{"formula": "InAs", "case": "Ta_In, net charge +2 e", "xc": "DFT-PBEsol", "remark": "from a small supercell, whose images affect the defect strongly; the host's gap nearly or wholly closes in this functional", "on-site force constant of Ta (in any direction) [eV/Å²]": 16.0}
{"formula": "ZnInGaO₄", "sg": "R3m", "case": "Ta_In, ordered structure, +2 charge state", "xc": "DFT-PBEsol", "remark": "its small supercell probably lowers the symmetry", "on-site force constant of Ta (softest direction) [eV/Å²]": 16.2, "on-site force constant of Ta (intermediate direction) [eV/Å²]": 26.6, "on-site force constant of Ta (stiffest direction) [eV/Å²]": 26.7}
{"formula": "4H-SiC", "case": "Ta_Si, 4H structure, k site of the Si sublattice, defect charge +1", "xc": "DFT (r2SCAN)", "on-site force constant of Ta (softest direction) [eV/Å²]": 29.8, "on-site force constant of Ta (intermediate direction) [eV/Å²]": 35.6, "on-site force constant of Ta (stiffest direction) [eV/Å²]": 35.6}
{"formula": "β-Ga2O3", "sg": "C2/m", "case": "Ta on Ga's site, octahedral Ga site, charge +2", "xc": "hybrid DFT (HSE06)", "on-site force constant of Ta (softest direction) [eV/Å²]": 27.5, "on-site force constant of Ta (intermediate direction) [eV/Å²]": 32.3, "on-site force constant of Ta (stiffest direction) [eV/Å²]": 37.0}
{"formula": "AlN", "case": "Ta_Al, net charge +2 e", "xc": "hybrid DFT (HSE06)", "on-site force constant of Ta (softest direction) [eV/Å²]": 36.3, "on-site force constant of Ta (intermediate direction) [eV/Å²]": 45.4, "on-site force constant of Ta (stiffest direction) [eV/Å²]": 45.4}
{"formula": "GaAs", "case": "Ta_Ga, neutral charge state, spin magnetic moment 2 μ_B", "xc": "hybrid DFT (HSE06)", "remark": "from a small supercell, whose images affect the defect strongly", "on-site force constant of Ta (in any direction) [eV/Å²]": 15.6}
{"formula": "zinc blende BN", "case": "Ta_B, neutral charge state, spin magnetic moment 2 μ_B", "xc": "hybrid DFT (HSE06)", "remark": "the force constants are rough", "on-site force constant of Ta (in any direction) [eV/Å²]": 35.0}
{"formula": "B3 AlP", "case": "Ta_Al, neutral charge state, spin magnetic moment 2 μ_B", "xc": "DFT-PBEsol", "on-site force constant of Ta (in any direction) [eV/Å²]": 16.4}